First-principles data

Formula & Space group & Case & Functional & Remark & Result \\
\hline
NaO2Br & P21/c, monoclinic & - & hybrid DFT (HSE06) & - & shortest distance between two atoms 1.713 Å \\
Ge4Sn2STe5 & Cm, monoclinic & - & hybrid DFT (HSE06) & doubtful: the cells may differ in a second way, such as a distortion that only some of them made, so their differences needn't come from the stated change & computed band gap 0.46 eV \\
Sr2GdO4 (strontium gadolinium oxide) & Pbam, orthorhombic & (010) slab, 10.0 Å thick layer & hybrid DFT (HSE06) & - & ionization potential 4.54 eV \\
RbCrI3 & C2/m & (100) surface, 20.4 Å film & PBEsol+DMFT & - & largest lasting moment of a d shell in the paramagnet 4.070 μB; largest instantaneous moment of a d shell 4.135 μB \\
Ga2In2BAs5(100) surface & I-4m2, tetragonal & 7.9 Å thick layer & HISS & - & computed smallest direct gap 1.162 eV \\
KNaTl2Cl8 (potassium sodium thallium chloride) & I-4, tetragonal & - & PET-OMAD-S (machine-learned potential) & - & volume 28.2 Å³ per atom \\
CrGaSe3 (chromium gallium selenide) & P21/m, monoclinic & two-dimensional crystal, 2-layer slab & BEEF-vdW & - & electron affinity 4.97 eV \\
Sr-In compound Sr2In3 & Fdd2, orthorhombic & neutral In vacancy (V_In) (10-fold site), 30 atoms/cell & DFT (r2SCAN) & - & mean outward shift of the defect site's first shell of neighbours 0.012 Å; largest shift of a host atom 0.138 Å \\
Sc6Se5 (scandium selenide) & C2/m, monoclinic & - & DFT (r2SCAN) & - & volume 21.3 Å³ per atom \\
Ga3InTe2Se2 & R3m, rhombohedral & neutral Se vacancy (V_Se) (site 1 of 2), 32-atom simulation cell, with respect to the elemental phases & HSE06+D3(BJ) & doubtful: it includes the strain energy of another functional's geometry & formation energy 3.01 eV \\
Co-Au compound Co8Au & I4/mmm, tetragonal & - & DFT (PBEsol) & - & elastic constant C13 184.0 GPa; elastic constant C33 317.1 GPa; elastic constant C44 150.4 GPa; largest spin moment on one atom 1.694 μB; Poisson's ratio (Hill average) 0.297; longitudinal speed of sound in a polycrystal 5.784 km/s \\
Pd4Au2Cu5 & C2/m & (100) surface, 12.8 Å film & r2SCAN+SOC & - & surface energy 1.69 J/m² \\
Zn4SSe3 & Cm, monoclinic & - & SevenNet-0 (machine-learned potential) & - & volume 22.8 Å³ per atom \\
CdH2F4 & Fddd & - & hybrid DFT (HSE06) & - & formation energy -1.95 eV per atom \\
trisilver arsenate & P-43n, cubic & W replacing As (W_As), substitution level 1/4 & hybrid DFT (HSE06) & - & density of states within about 0.4 eV of the Fermi level 0.049 states/eV per atom \\
In2GaP3 (indium gallium phosphide) & P-4m2, tetragonal & neutral Ga vacancy (V_Ga), 24 atoms/cell & DD-RSH-CAM & doubtful & net spin moment of the cell 0.250 μB; largest spin moment on one atom 0.113 μB \\